First-principles data

parallel bilayer GaSe with AbbA BccB stacking, layers pressed together at 2 GPa, registry given from bottom to top, anions as capital letters
functional: optB86b-vdW
remark: not checked against measurements
calculated band-gap energy: 1.31 eV

polar orthorhombic (Pca21) HfO2 with Sn on 6.25% of the cation sites, clamped to the polar phase's (111) plane at 0% biaxial strain, in its own lowest orientation, one quasi-random Hf30Sn2O64 cell
functional: HSE06 on r2SCAN+rVV10 geometries
remark: not checked against measurements
calculated band-gap energy (counting any defect levels): 5.58 eV